Computed values

| Crystal | Symmetry | Theory | Result |
|---|---|---|---|
| cubic Ca3N2 | - | r2SCAN | single-axis rms displacement u_rms (Ca, 298 K) 0.084 Å; single-axis rms displacement u_rms (N, 298 K) 0.089 Å |
| SrPdAs | P63/mmc | r2SCAN | single-axis rms displacement u_rms (Sr, 298 K) 0.102 Å; single-axis rms displacement u_rms (Pd, 298 K) 0.104 Å; single-axis rms displacement u_rms (As, 298 K) 0.106 Å |
| CsTmCoS3 | Cmcm | r2SCAN+rVV10 | single-axis rms displacement u_rms (Cs, 298 K) 0.140 Å; single-axis rms displacement u_rms (Tm, 298 K) 0.093 Å; single-axis rms displacement u_rms (Co, 298 K) 0.101 Å; single-axis rms displacement u_rms (S, 298 K) 0.099 Å |
| Ba1 In6 O12 Sr2 | P-6 | r2SCAN | single-axis rms displacement u_rms (Ba, 298 K) 0.100 Å; single-axis rms displacement u_rms (Sr, 298 K) 0.074 Å; single-axis rms displacement u_rms (In, 298 K) 0.066 Å; single-axis rms displacement u_rms (O, 298 K) 0.082 Å |
| BaMoO4 | I41/amd | r2SCAN | single-axis rms displacement u_rms (Ba, 298 K) 0.121 Å; single-axis rms displacement u_rms (Mo, 298 K) 0.118 Å; single-axis rms displacement u_rms (O, 298 K) 0.155 Å |
| Ba2 Cr1 O6 Sb1 | Fm-3m | r2SCAN+U | single-axis rms displacement u_rms (Ba, 298 K) 0.066 Å; single-axis rms displacement u_rms (Cr, 298 K) 0.056 Å; single-axis rms displacement u_rms (Sb, 298 K) 0.047 Å; single-axis rms displacement u_rms (O, 298 K) 0.078 Å |
| Ga2 Se6 Zn3 | R3 | r2SCAN | single-axis rms displacement u_rms (Zn, 298 K) 0.116 Å; single-axis rms displacement u_rms (Ga, 298 K) 0.104 Å; single-axis rms displacement u_rms (Se, 298 K) 0.101 Å |
| Li3CuO3 | P42/mnm | r2SCAN | single-axis rms displacement u_rms (Li, 298 K) 0.121 Å; single-axis rms displacement u_rms (Cu, 298 K) 0.076 Å; single-axis rms displacement u_rms (O, 298 K) 0.088 Å |
| Cu1 In1 Pt2 | P4/mmm | r2SCAN | single-axis rms displacement u_rms (Pt, 298 K) 0.075 Å; single-axis rms displacement u_rms (Cu, 298 K) 0.088 Å; single-axis rms displacement u_rms (In, 298 K) 0.074 Å |
| Hf1 S1 Se1 | P21/m | r2SCAN+rVV10 | single-axis rms displacement u_rms (Hf, 298 K) 0.092 Å; single-axis rms displacement u_rms (Se, 298 K) 0.087 Å; single-axis rms displacement u_rms (S, 298 K) 0.088 Å |
| PbHo2S4 | Pnma | r2SCAN | single-axis rms displacement u_rms (Pb, 298 K) 0.167 Å; single-axis rms displacement u_rms (Ho, 298 K) 0.093 Å; single-axis rms displacement u_rms (S, 298 K) 0.096 Å |
| BaCaFeN2 | C2/m | r2SCAN | single-axis rms displacement u_rms (Ba, 298 K) 0.095 Å; single-axis rms displacement u_rms (Ca, 298 K) 0.097 Å; single-axis rms displacement u_rms (Fe, 298 K) 0.090 Å; single-axis rms displacement u_rms (N, 298 K) 0.102 Å |
| Ga4 In2 O9 | P-3c1 | r2SCAN | single-axis rms displacement u_rms (In, 298 K) 0.061 Å; single-axis rms displacement u_rms (Ga, 298 K) 0.063 Å; single-axis rms displacement u_rms (O, 298 K) 0.070 Å |
| Li2 Mn1 O4 Si1 | Pc | r2SCAN+U | single-axis rms displacement u_rms (Li, 298 K) 0.106 Å; single-axis rms displacement u_rms (Mn, 298 K) 0.088 Å; single-axis rms displacement u_rms (Si, 298 K) 0.072 Å; single-axis rms displacement u_rms (O, 298 K) 0.088 Å |
| Ge3 La1 Ti1 | P63/mmc | r2SCAN | single-axis rms displacement u_rms (La, 298 K) 0.079 Å; single-axis rms displacement u_rms (Ti, 298 K) 0.067 Å; single-axis rms displacement u_rms (Ge, 298 K) 0.077 Å |
| Hg1 Mo1 O4 | C2/c | r2SCAN | single-axis rms displacement u_rms (Hg, 298 K) 0.101 Å; single-axis rms displacement u_rms (Mo, 298 K) 0.085 Å; single-axis rms displacement u_rms (O, 298 K) 0.113 Å |
| 8H-BaMnO3 | P63/mmc | r2SCAN+U | single-axis rms displacement u_rms (Ba, 298 K) 0.089 Å; single-axis rms displacement u_rms (Mn, 298 K) 0.061 Å; single-axis rms displacement u_rms (O, 298 K) 0.081 Å |
| RbSF5 | Pnma | r2SCAN | single-axis rms displacement u_rms (Rb, 298 K) 0.196 Å; single-axis rms displacement u_rms (S, 298 K) 0.171 Å; single-axis rms displacement u_rms (F, 298 K) 0.217 Å |
| B2 Bi1 O6 Sc1 | R-3 | r2SCAN | single-axis rms displacement u_rms (Bi, 298 K) 0.079 Å; single-axis rms displacement u_rms (Sc, 298 K) 0.072 Å; single-axis rms displacement u_rms (B, 298 K) 0.077 Å; single-axis rms displacement u_rms (O, 298 K) 0.094 Å |
| Al2 S4 Te1 | I4/m | r2SCAN | single-axis rms displacement u_rms (Al, 298 K) 0.104 Å; single-axis rms displacement u_rms (Te, 298 K) 0.109 Å; single-axis rms displacement u_rms (S, 298 K) 0.105 Å |
| Ag1 Au1 F4 | I4/mcm | r2SCAN | single-axis rms displacement u_rms (Ag, 298 K) 0.125 Å; single-axis rms displacement u_rms (Au, 298 K) 0.106 Å; single-axis rms displacement u_rms (F, 298 K) 0.146 Å |
| Cu1 In1 S3 Zr1 | P21/m | r2SCAN | single-axis rms displacement u_rms (Cu, 298 K) 0.119 Å; single-axis rms displacement u_rms (In, 298 K) 0.217 Å; single-axis rms displacement u_rms (Zr, 298 K) 0.094 Å; single-axis rms displacement u_rms (S, 298 K) 0.099 Å |
| Mg1 O6 Si2 Zn1 | C2/c | r2SCAN | single-axis rms displacement u_rms (Mg, 298 K) 0.077 Å; single-axis rms displacement u_rms (Zn, 298 K) 0.081 Å; single-axis rms displacement u_rms (Si, 298 K) 0.064 Å; single-axis rms displacement u_rms (O, 298 K) 0.083 Å |
| Br1 H2 O6 Rb1 Se2 Zn1 | P2/c | r2SCAN | single-axis rms displacement u_rms (Rb, 298 K) 0.149 Å; single-axis rms displacement u_rms (Zn, 298 K) 0.122 Å; single-axis rms displacement u_rms (H, 298 K) 0.182 Å; single-axis rms displacement u_rms (Se, 298 K) 0.120 Å; single-axis rms displacement u_rms (Br, 298 K) 0.152 Å; single-axis rms displacement u_rms (O, 298 K) 0.142 Å |
| BaCdS2 | Pnma | r2SCAN+rVV10 | single-axis rms displacement u_rms (Ba, 298 K) 0.104 Å; single-axis rms displacement u_rms (Cd, 298 K) 0.161 Å; single-axis rms displacement u_rms (S, 298 K) 0.111 Å |
| Ce1 Li2 Mg1 Se4 | P2/m | r2SCAN | single-axis rms displacement u_rms (Li, 298 K) 0.200 Å; single-axis rms displacement u_rms (Ce, 298 K) 0.095 Å; single-axis rms displacement u_rms (Mg, 298 K) 0.123 Å; single-axis rms displacement u_rms (Se, 298 K) 0.105 Å |
| full-Heusler YPd2Sn | - | r2SCAN | single-axis rms displacement u_rms (Y, 298 K) 0.114 Å; single-axis rms displacement u_rms (Pd, 298 K) 0.162 Å; single-axis rms displacement u_rms (Sn, 298 K) 0.099 Å |
| beta-HfNI | - | r2SCAN+rVV10 | single-axis rms displacement u_rms (Hf, 298 K) 0.066 Å; single-axis rms displacement u_rms (N, 298 K) 0.075 Å; single-axis rms displacement u_rms (I, 298 K) 0.085 Å |
| I6 O18 Rb2 Ti1 | R-3 | r2SCAN | single-axis rms displacement u_rms (Rb, 298 K) 0.134 Å; single-axis rms displacement u_rms (Ti, 298 K) 0.101 Å; single-axis rms displacement u_rms (I, 298 K) 0.100 Å; single-axis rms displacement u_rms (O, 298 K) 0.132 Å |
| Nb1 O6 Sc1 Sn1 | P42nm | r2SCAN | single-axis rms displacement u_rms (Sc, 298 K) 0.068 Å; single-axis rms displacement u_rms (Sn, 298 K) 0.058 Å; single-axis rms displacement u_rms (Nb, 298 K) 0.061 Å; single-axis rms displacement u_rms (O, 298 K) 0.075 Å |
| Ca1 La2 O6 Pd1 | P21/c | r2SCAN | single-axis rms displacement u_rms (Ca, 298 K) 0.072 Å; single-axis rms displacement u_rms (La, 298 K) 0.077 Å; single-axis rms displacement u_rms (Pd, 298 K) 0.056 Å; single-axis rms displacement u_rms (O, 298 K) 0.091 Å |
| tetragonal Mn3Ge | - | r2SCAN | single-axis rms displacement u_rms (Mn, 298 K) 0.069 Å; single-axis rms displacement u_rms (Ge, 298 K) 0.068 Å |